Simulation summary

- ordered Mg0.5Zn0.5O in #122, under biaxial strain of +1.5% in the (001) plane: GGA-PBEsol unit cell dimension a 4.610 Å, lattice parameter c 8.983 Å, density ρ 4.233 g/cm3, average distance from each atom to its closest neighbor 1.976 Å, shortest O–neighbor distance in the first coordination shell 1.973 Å, longest O–neighbour distance in the first coordination sphere 1.985 Å
- Cr3Ir in #221: r2SCAN meta-GGA density ρ 11.83 g/cm3, average distance from each atom to its closest neighbor 2.585 Å, unit cell dimension a 3.656 Å, average distance from the Cr site to its 12 nearest neighbors 2.585 Å
- Ba5SrTi4O14 in Amm2, -0.5% uniaxial strain along [001]: GGA-PBEsol volume per atom 13.8 Å3/atom
- Fe3B in Pnma, +0.5% uniaxial strain along [001]: GGA-PBEsol volume per atom 9.3 Å3/atom
- B19 TiPd, +1% uniaxial deformation along [001]: GGA-PBEsol DOS near EF (about ±0.2 eV) 1.148 states/eV per atom, mean Fermi velocity ⟨vF⟩ 2.996 10⁵ m/s, E_strain 0.739 meV atom⁻¹, uniaxial tensile stress (negative in compression) 1.840 GPa
- Pt3Te2 in #63: GGA-PBEsol DOS near EF (about ±0.2 eV) 0.575 states/eV per atom
- KAu3S2 in R-3m: r2SCAN meta-GGA heat of formation -0.23 eV/atom
- IrSnTe in P21/c: DFT-LDA computed minimum direct energy gap 0.782 eV
- V5CrMn6 in #71: r2SCAN meta-GGA heat of formation -0.06 eV/atom
- MnZn in P4/mmm, spins parallel: WC DOS near EF (about ±0.4 eV) 0.767 states/eV per atom, spin polarization around the Fermi energy -32.22 %, maximum local spin moment 2.769 μ_B; vs experiment: Mn0.50Zn0.50 (alloy, β1, CsCl type, Pm-3m): ordered moment = 3.4 μB (for Mn, canted, total Mn moment, neutron diffraction)
- ordered Cd0.4Hg0.6Se in #160: GGA-PBEsol heat of formation -0.34 eV/atom
- MnTiVO4 in Cm: GGA-PBEsol (remark: doubtful: the average over energy may be far from the value at the Fermi level itself, and can even change the other way) DOS near EF (about ±0.2 eV) 0.378 states/eV per atom
- HfTiZr4Si4 in P4/m: HSE06 hybrid DFT volume per atom 18.0 Å3/atom
- C10H24Cu2N4O8 in #2: MVS (remark: not the ground state) maximum local spin moment 0.001 μ_B
- B5AlN4P2 in #146: GFN1-xTB (tight binding) volume per atom 9.2 Å3/atom
- carbon dioxide (CO2) in #205, P = 4 GPa: HLE17 (remark: doubtful) direction-averaged hole mass mh (harmonic mean) 4.450 m₀
- Co5Al in P-62m, +1% biaxial strain in the (0001) plane: r2SCAN meta-GGA magnetic moment per atom 1.38 μB per atom
- Co2Au2In3Sn in Pmm2: GGA-PBEsol magnetic moment per atom 0.22 μB per atom
- Cs4RbAuO2Te in #123, at the lattice parameters of Cs4RbAuO2Se: GGA-PBEsol VRH shear modulus G 9.26 GPa, Young's modulus (Voigt–Reuss–Hill average) 24.67 GPa, C11 43.20 GPa, C12 10.64 GPa, C13 14.83 GPa
- IrNiCu9Al in #156: PET-OMat-S (machine-learned potential) heat of formation 0.01 eV/atom
- SnPb4S5 in #166: r2SCAN meta-GGA density ρ 7.009 g/cm3, average distance from each atom to its closest neighbor 2.965 Å, unit cell dimension a 4.203 Å, lattice parameter c 51.48 Å, average distance from the Sn site to its 6 nearest neighbors 2.924 Å
- GaAl3N2As2 in #8, under biaxial strain of -1% in the (010) plane: r2SCAN meta-GGA unit cell dimension a 12.82 Å, b-axis lattice constant 3.578 Å, lattice parameter c 6.075 Å, density ρ 4.406 g/cm3, average distance from each atom to its closest neighbor 2.067 Å, shortest N–neighbor distance in the first coordination shell 1.958 Å
- CoNi8CuSn2 in #156: r2SCAN meta-GGA DOS near EF (about ±0.4 eV) 0.867 states/eV per atom, spin polarization around the Fermi energy -40.33 %, maximum local spin moment 2.160 μ_B
- ZrIrAl in #189: GGA-PBEsol (remark: without LO-TO splitting) maximum zone-center phonon frequency (no LO-TO splitting) 352 1/cm
- Pb2CdNSb in #123: PET-OMat-S (machine-learned potential) heat of formation 0.32 eV/atom
- Zr2CoNiSi2 in #12: r2SCAN meta-GGA volume per atom 14.7 Å3/atom
- USb2 in P4/nmm: vdW-DF-cx+SOC magnetic moment per atom 0.00 μB per atom
- Zr2Co2Sn in #127, +1.5% uniaxial deformation along [001]: r2SCAN meta-GGA volume per atom 16.8 Å3/atom
- MgSn2ZnO4 in #44: HSE06+D3 unit cell dimension a 5.446 Å, b-axis lattice constant 5.532 Å, lattice parameter c 8.846 Å, density ρ 4.874 g/cm3, average distance from each atom to its closest neighbor 2.043 Å
- GdSbO4 in #13: r2SCAN meta-GGA maximum local spin moment 6.750 μ_B
- Cr3GeP in #63: GGA-PBEsol DOS near EF (about ±0.2 eV) 1.016 states/eV per atom
- HgZn2Cd2STe4 in #1: r2SCAN meta-GGA me* 0.09 m₀